{"formula": "Rh2Si", "sg": "Pnma", "case": "randomly placed Rh vacancies, 6.2 per 100 lattice sites, or 9% of the Rh sites", "xc": "DFT-PBEsol", "remark": "the perfect host distorts too", "typical distance from Si to the nearest Si [Å]": 3.33, "typical distance from Si to the nearest Rh [Å]": 2.37, "typical distance from Rh to the nearest Rh [Å]": 2.73}
{"formula": "Pd2Si", "sg": "P-62m", "case": "randomly placed Pd atoms on Si sites, 3.2 per 100 lattice sites, or 10% of the Si sites", "xc": "DFT-PBEsol", "remark": "many defects may have changed form on relaxing", "typical distance from Si to the nearest Si [Å]": 3.47, "typical distance from Si to the nearest Pd [Å]": 2.39, "typical distance from Pd to the nearest Pd [Å]": 2.76}
{"formula": "tetragonal W5Si3", "sg": "I4/mcm", "case": "randomly distributed substitutional W on Si sites, 6.2 defects per 100 lattice sites, i.e. 17% of the Si sublattice", "xc": "DFT-PBEsol", "typical distance from Si to the nearest Si [Å]": 3.28, "typical distance from Si to the nearest W [Å]": 2.52, "typical distance from W to the nearest W [Å]": 2.65}
{"formula": "cubic Al", "sg": "Fm-3m", "case": "randomly distributed substitutional Si on Al sites, c = 2.9/100 per lattice site", "xc": "DFT-PBEsol", "typical distance from Si to the nearest Si [Å]": 4.40, "typical distance from Si to the nearest Al [Å]": 2.78, "typical distance from Al to the nearest Al [Å]": 2.81}
{"formula": "tetragonal Mo2N", "sg": "I41/amd", "case": "randomly distributed substitutional Si on Mo sites, 6.2 defects per 100 lattice sites, i.e. 9% of the Mo sublattice", "xc": "DFT-PBEsol", "remark": "the perfect host distorts too; even the perfect host changes shape in PBEsol, so it may not keep this structure; a cell changed shape, which a film might not allow", "typical distance from Si to the nearest Si [Å]": 3.19, "typical distance from Si to the nearest N [Å]": 1.89, "typical distance from Si to the nearest Mo [Å]": 2.52, "typical distance from N to the nearest N [Å]": 2.74, "typical distance from N to the nearest Mo [Å]": 2.08, "typical distance from Mo to the nearest Mo [Å]": 2.72}
{"formula": "TaC", "sg": "Fm-3m", "case": "randomly placed Si atoms on Ta sites, 12.0 per 100 lattice sites, or 24% of the Ta sites", "xc": "DFT-PBEsol", "typical distance from Si to the nearest Si [Å]": 2.97, "typical distance from Si to the nearest Ta [Å]": 3.05, "typical distance from Si to the nearest C [Å]": 2.02, "typical distance from Ta to the nearest Ta [Å]": 3.05, "typical distance from Ta to the nearest C [Å]": 2.17, "typical distance from C to the nearest C [Å]": 2.90}